r²SCAN gives Gd2Pd4PtHg (Pmmm) a mass density of 12.92 g/cc, an energy above the lowest-energy combination of other phases of 10 meV atom⁻¹, a cohesive energy of the solid of 4.64 eV per atom and an electronic density of states at the Fermi level N(E_F) of 0.19 per eV per atom.

r²SCAN predicts that W4Li7N8 (No. 166) has a mass density of 8.79 g/cc, a cohesive energy of the solid of 5.07 eV per atom and an electronic density of states at the Fermi level N(E_F) of 0.07 per eV per atom.

r²SCAN+D4 predicts that silicon tetrahydride (No. 121) has a mass density of 0.82 g/cc.

r²SCAN gives Mn4Ti4H (No. 123) (non-spin-polarized) a mass density of 6.45 g/cc, a cohesive energy of the solid of 3.86 eV per atom and an electronic density of states at the Fermi level N(E_F) of 0.804 per eV per atom.

r²SCAN+U gives IrFeSrKO6 (No. 82) a mass density of 6.47 g/cc and an energy above the lowest-energy combination of other phases of 7 meV atom⁻¹.

GGA-PBE gives Ag3CsS2 (No. 12) a mass density of 5.73 g/cc, an energy above the lowest-energy combination of other phases of 81 meV atom⁻¹ and a cohesive energy of the solid of 2.80 eV per atom.

Experiment gives DyBO3 (χ-DyBO3 (triclinic), P-1) a density of 7.113 g/cm³ (polymorph made under high pressure). r²SCAN+rVV10 gives dysprosium orthoborate (No. 40) a mass density of 6.34 g/cc and an energy above the lowest-energy combination of other phases of 101 meV atom⁻¹.

GGA-PBE gives FeNa2S2 (No. 72) a mass density of 2.66 g/cc, an energy above the lowest-energy combination of other phases of 25 meV atom⁻¹ and a cohesive energy of the solid of 3.47 eV per atom.